{"formula": "Pd2TlSe3", "sg": "P-3m1", "xc": "r²SCAN+rVV10", "net magnetic moment [μB/atom]": 0.00}
{"formula": "PdGa", "sg": "Pnma", "xc": "r2SCAN", "density [g/cm³]": 9.24, "cohesive energy [eV/atom]": 4.03, "states at Fermi level [per eV per atom]": 0.421}
{"formula": "IrRu2P2", "sg": "P-3m1", "xc": "r2SCAN", "computed band gap [eV]": 0.00}
{"formula": "monoclinic PdSe2", "xc": "r²SCAN+rVV10", "density [g/cm³]": 7.16, "cohesive energy [eV/atom]": 3.61, "states at Fermi level [per eV per atom]": 0.043, "lab value": "PdSe2 (distorted pyrite-type orthorhombic, Pbca): density = 6.77 g/cm³"}
{"formula": "InTlF6", "sg": "R-3", "xc": "PBEsol", "net magnetic moment [μB/atom]": 0.00}
{"formula": "K4Ca(CN2)3", "sg": "Im-3m", "xc": "r²SCAN+U ΔSCF, scaled to measurement", "estimated energy of Eu²⁺'s lowest 4f-5d absorption [eV]": 2.83}
{"formula": "Pt(111) surface under +2% strain at 400 °C and 100 Pa", "xc": "RPBE", "lowest exchange energy with the second layer [eV]": 0.00, "barrier of OH + H [eV]": 0.30}
{"formula": "Th2CaN3", "sg": "P-3m1", "xc": "PBE", "computed band gap [eV]": 0.00}
{"formula": "SrO2", "sg": "Immm", "xc": "HSE06", "computed least direct gap [eV]": 4.35}
{"formula": "MgLi2O2", "sg": "P-3m1", "xc": "r2SCAN", "formation energy [eV/atom]": -2.35}
{"formula": "GaP with 4×10¹⁶ cm⁻³ Mg at −0.4% strain", "xc": "effective-mass theory with HSE06 parameters and dopant level", "remark": "the next with an even envelope", "splitting to the next level [meV]": 16.0}
{"formula": "LaLi3As2", "sg": "P-3m1", "xc": "r2SCAN", "density [g/cm³]": 4.44, "energy above competing phases [meV/atom]": -19, "cohesive energy [eV/atom]": 3.58}
{"formula": "ZnPbTeO6", "sg": "P312", "xc": "r²SCAN+rVV10", "density [g/cm³]": 7.74, "energy above competing phases [meV/atom]": 23, "cohesive energy [eV/atom]": 3.93}
{"formula": "BaBr2·2H2O", "sg": "C2/c", "xc": "r2SCAN", "volume [Å³/atom]": 16.0}
{"formula": "Sb-doped Rh (dilute limit, +0.5 GPa, 350 °C)", "xc": "LDA", "remark": "positive pressure is hydrostatic tension", "solute-vacancy binding energy [eV]": 0.396, "exchange barrier [eV]": 0.882, "solute's relaxation volume [Å³]": 5.41, "log10 of the solute's D in cm²/s": -28.92}
{"formula": "Ag3Pd/Pd(111) at 150 °C", "xc": "RPBE energies in a Boltzmann average over cells with 0 to 3 CO", "CO coverage [ML]": 0.25}